First-principles data

When Au7Al3 (P6_3mc, No. 186) is calculated with HISS, the average DOS within approximately ±0.4 eV of the Fermi level is 0.227 states/eV per atom.

When D03 Fe3Ga (Fm-3m, No. 225) is calculated with TASK, the average DOS within approximately ±0.4 eV of the Fermi level is 0.676 states/eV per atom, the DOS spin polarization near E_F is -59.46 % and the max. atomic spin moment m_s is 2.820 Bohr magnetons. Experiment gives it an ordered moment of 1.5 μB (for Fe, 298 K, site A).

We ran r²SCAN+rVV10 on neutral O at an interstitial site in Rh9Co2Zn (P4/mmm, No. 123) (cell size N_atoms = 48) and found that its average DOS within approximately ±0.4 eV of the Fermi level is 0.992 states/eV per atom, its DOS spin polarization near E_F is -24.19 % and its max. atomic spin moment m_s is 2.277 Bohr magnetons.

We ran SOGGA on Ni6Zn8Ga (R-3) and found that its average DOS within approximately ±0.4 eV of the Fermi level is 0.520 states/eV per atom.

We ran rev-vdW-DF2 on an In-for-Ag substitution in Y2CrAgC (P4/mmm, No. 123) (sublattice concentration 1/6) and found that its average DOS within approximately ±0.4 eV of the Fermi level is 0.587 states/eV per atom, its DOS spin polarization near E_F is -19.09 %, its net spin magnetisation per cell is 14.34 Bohr magnetons and its max. atomic spin moment m_s is 2.539 Bohr magnetons.

When HfZr3N (Pm-3m) is calculated with HSE06 hybrid DFT, the average DOS within approximately ±0.4 eV of the Fermi level is 0.697 states/eV per atom.

When a neutral O interstitial in TiMo3S8 (Pmm2) (24-atom cell) is calculated with r²SCAN+D3(BJ)-ATM, the average DOS within approximately ±0.4 eV of the Fermi level is 0.224 states/eV per atom.

When Zr3Ti3Ta2N2 (Fmmm) is calculated with r²SCAN+SOC, the average DOS within approximately ±0.4 eV of the Fermi level is 0.726 states/eV per atom.

When Cr substituting for Nb in L12 NbRu3 (Pm-3m) (1 in 8) is calculated with HSE06 hybrid DFT, the average DOS within approximately ±0.4 eV of the Fermi level is 0.812 states/eV per atom.

When a Ba-for-Sr substitution in SrRh2B2 (Fddd, No. 70) (sublattice concentration 1/8) is calculated with r2SCAN meta-GGA, the average DOS within approximately ±0.4 eV of the Fermi level is 0.228 states/eV per atom.

We ran HSE06 hybrid DFT on Ag4CuIn (P3m1, No. 156) and found that its average DOS within approximately ±0.4 eV of the Fermi level is 0.233 states/eV per atom.

When a Bi-for-Sn substitution in Ag6InSn (P-6m2, No. 187) (sublattice concentration 1/6) is calculated with DFT (PBEsol), the average DOS within approximately ±0.4 eV of the Fermi level is 0.286 states/eV per atom.

We ran SOGGA11 on WV3SeTe7 (Cm, No. 8) (remark: doubtful) and found that its average DOS within approximately ±0.4 eV of the Fermi level is 0.495 states/eV per atom, its DOS spin polarization near E_F is 1.68 % and its max. atomic spin moment m_s is 0.830 Bohr magnetons.

We ran HSE06 hybrid DFT on a neutral Al-on-Cu antisite defect in Rh3CuAl4 (Pmmm, No. 47) (cell size N_atoms = 32) and found that its average DOS within approximately ±0.4 eV of the Fermi level is 0.237 states/eV per atom.

We ran TM on Sc3Pd12In (P4/mmm, No. 123) and found that its average DOS within approximately ±0.4 eV of the Fermi level is 0.702 states/eV per atom.

When Hf2NiSi3 (Fmmm, No. 69) is calculated with HISS, the average DOS within approximately ±0.4 eV of the Fermi level is 0.181 states/eV per atom.

We ran DFT-LDA on neutral N at an interstitial site in PdAu3Al (C2/m, No. 12) (cell size N_atoms = 30) and found that its average DOS within approximately ±0.4 eV of the Fermi level is 0.293 states/eV per atom.

We ran r²SCAN+SOC on a neutral In-site vacancy (site 4 of 4) in In4N3P (P3m1, No. 156) (cell size N_atoms = 32) and found that its average DOS within approximately ±0.4 eV of the Fermi level is 0.251 states/eV per atom.

We ran HISS on a neutral Y-site vacancy in Y2TaPd9 (P4/mmm, No. 123) (cell size N_atoms = 24) and found that its average DOS within approximately ±0.4 eV of the Fermi level is 0.266 states/eV per atom.

We ran DFT-LDA on a neutral Te-on-Sb antisite in NpSbTe (P4/nmm) (24-atom cell) and found that its average DOS within approximately ±0.4 eV of the Fermi level is 2.430 states/eV per atom, its DOS spin polarization near E_F is 90.54 %, its net spin magnetisation per cell is 29.97 Bohr magnetons and its max. atomic spin moment m_s is 3.612 Bohr magnetons.

When a Ni-for-Au substitution in Y5Ru2Au (Fmmm, No. 69) (sublattice concentration 1/4) is calculated with r²SCAN+SOC, the average DOS within approximately ±0.4 eV of the Fermi level is 0.753 states/eV per atom.

When NbW2S3Te3 (Cm, No. 8) is calculated with rVV10, the average DOS within approximately ±0.4 eV of the Fermi level is 0.370 states/eV per atom.

We ran DFT (PBEsol) on a neutral Au-on-Cu antisite defect in AuCu (Pmma, No. 51) (cell size N_atoms = 32) and found that its average DOS within approximately ±0.4 eV of the Fermi level is 0.282 states/eV per atom.

We ran r²SCAN+SOC on a neutral B-site vacancy in TiMoB4 (P6/mmm, No. 191) (cell size N_atoms = 24) and found that its average DOS within approximately ±0.4 eV of the Fermi level is 0.294 states/eV per atom.

When an Y-for-Th substitution in ThCuAsO (P4/nmm, No. 129) (sublattice concentration 1/8) is calculated with DFT (PBEsol), the average DOS within approximately ±0.4 eV of the Fermi level is 0.124 states/eV per atom.

When a neutral C-site vacancy in CrFe2GaC (P4/mmm, No. 123) (cell size N_atoms = 30) is calculated with HISS, the average DOS within approximately ±0.4 eV of the Fermi level is 0.232 states/eV per atom, the DOS spin polarization near E_F is 3.43 %, the net spin magnetisation per cell is 50.15 Bohr magnetons and the max. atomic spin moment m_s is 2.923 Bohr magnetons.

We ran DFT (PBEsol) on a neutral Al vacancy (next to 8 Al, 1 Nb and 3 Ti) in TiNbAl6 (C2/m) (24-atom cell) and found that its average DOS within approximately ±0.4 eV of the Fermi level is 0.498 states/eV per atom.

We ran r2SCAN meta-GGA on P substituting for C (6-fold site) in Al8C3N4 (R-3m) (1 in 9) and found that its average DOS within approximately ±0.4 eV of the Fermi level is 0.117 states/eV per atom.

When Cu3Sn (P6_3/mmc, No. 194) is calculated with r2SCAN meta-GGA, the average DOS within approximately ±0.4 eV of the Fermi level is 0.274 states/eV per atom.

We ran DFT (PBEsol) on an Al-for-Zn substitution in SrMgZn (P-6m2, No. 187) (sublattice concentration 1/12) and found that its average DOS within approximately ±0.4 eV of the Fermi level is 0.766 states/eV per atom.

We ran HSE06 hybrid DFT on a neutral Si-on-Ag antisite defect in BaAgSi (Immm, No. 71) (cell size N_atoms = 24) and found that its average DOS within approximately ±0.4 eV of the Fermi level is 0.475 states/eV per atom.

When a Si-for-Ga substitution in MnRh6Ga (Pmmm, No. 47) (sublattice concentration 1/4) is calculated with mBEEF, the average DOS within approximately ±0.4 eV of the Fermi level is 0.893 states/eV per atom, the net spin magnetisation per cell is 0.001 Bohr magnetons and the max. atomic spin moment m_s is 3.583 Bohr magnetons.